Computed values

PBEsol run on CoSi in P213, Ar on Co's site (remark: not checked against measurements) finished: defect formation energy relative to the lowest-energy Ar site at the Co-rich limit where a native defect becomes spontaneous = 3.30 eV, defect formation energy relative to the lowest-energy Ar site at the Si-rich limit where a native defect becomes spontaneous = 0.00 eV, E_f − E_f,min for Ar sites at mid-range chemical potentials = 1.27 eV
RPBE run on CuAl2 in No. 140, argon replacing aluminum (Ar_Al) (remark: not checked against measurements) finished: defect formation energy relative to the lowest-energy Ar site at the Cu-rich limit where a native defect becomes spontaneous = 0.00 eV, defect formation energy relative to the lowest-energy Ar site at the Al-rich limit where a native defect becomes spontaneous = 0.00 eV, E_f − E_f,min for Ar sites at mid-range chemical potentials = 0.00 eV